L12 CrPt₃ (Pm-3m, no. 221), substitutional zirconium on the chromium site, site fraction 1/8
functional: MACE-MPA-0 (machine-learned potential)
ΔE_sub: -2.7 eV

cubic perovskite BaNbO₃ (Pm-3m, no. 221), substitutional arsenic on the niobium site, site fraction 1/7
functional: PET-OMat-S (machine-learned potential)
ΔE_sub: 4.2 eV

V (Im-3m), Sb substituting for V, 1 in 32
functional: PBEsol
ΔE_sub: -0.7 eV

ordered Mg₀.₁₂₅Cd₀.₈₇₅Te (I-42m, no. 121), substitutional indium on the cadmium site (site 3 of 3), site fraction 1/14
functional: PBEsol
ΔE_sub: 0.9 eV